DFT results

| compound | space group | functional | remark | result |
|---|---|---|---|---|
| V2Lu2O7 | No. 1 | r2SCAN+U and HSE06 | signs depend on the cell's orientation | piezoelectric modulus e21 0.04 C m⁻²; piezoelectric modulus e22 0.03 C m⁻²; piezoelectric modulus e23 -0.10 C m⁻²; piezoelectric modulus e24 -0.04 C m⁻²; piezoelectric modulus e25 0.13 C m⁻²; piezoelectric modulus e26 -0.02 C m⁻² |
| BaCa(BO3)F | Cm | r2SCAN meta-GGA | signs depend on the cell's orientation | piezoelectric modulus e11 0.34 C m⁻²; piezoelectric modulus e12 0.08 C m⁻²; piezoelectric modulus e13 -0.33 C m⁻²; piezoelectric modulus e15 0.14 C m⁻²; piezoelectric modulus e24 0.20 C m⁻²; piezoelectric modulus e26 0.71 C m⁻² |
| hexagonal yttrium indate | No. 185 | r2SCAN meta-GGA | signs depend on the cell's orientation | piezoelectric modulus e15 0.00 C m⁻²; piezoelectric modulus e31 -0.05 C m⁻²; piezoelectric modulus e33 -0.04 C m⁻² |
| SmK2P2S7 | No. 5 | r2SCAN+rVV10 and r2SCAN | signs depend on the cell's orientation | piezoelectric modulus e14 0.00 C m⁻²; piezoelectric modulus e16 -0.09 C m⁻²; piezoelectric modulus e21 -0.02 C m⁻²; piezoelectric modulus e22 -0.16 C m⁻²; piezoelectric modulus e23 0.07 C m⁻²; piezoelectric modulus e25 -0.01 C m⁻² |
| ZrTa(PO4)3 | R3c | r2SCAN meta-GGA | signs depend on the cell's orientation | piezoelectric modulus e15 -0.01 C m⁻²; piezoelectric modulus e22 0.04 C m⁻²; piezoelectric modulus e31 0.11 C m⁻²; piezoelectric modulus e33 0.02 C m⁻² |
| TaAlMg2N4 | No. 31 | r2SCAN meta-GGA | signs depend on the cell's orientation | piezoelectric modulus e15 0.21 C m⁻²; piezoelectric modulus e24 0.20 C m⁻²; piezoelectric modulus e31 0.52 C m⁻²; piezoelectric modulus e32 0.51 C m⁻²; piezoelectric modulus e33 -1.66 C m⁻² |
| BaZn2(BO3)2 | P212121 | r2SCAN meta-GGA | signs depend on the cell's orientation | piezoelectric modulus e14 0.37 C m⁻²; piezoelectric modulus e25 -0.01 C m⁻²; piezoelectric modulus e36 -0.03 C m⁻² |
| Gd3La5O12 | No. 1 | r2SCAN and HSE06 | signs depend on the cell's orientation | piezoelectric modulus e21 -0.02 C m⁻²; piezoelectric modulus e22 -0.03 C m⁻²; piezoelectric modulus e23 -0.03 C m⁻²; piezoelectric modulus e24 -0.02 C m⁻²; piezoelectric modulus e25 -0.02 C m⁻²; piezoelectric modulus e26 -0.02 C m⁻² |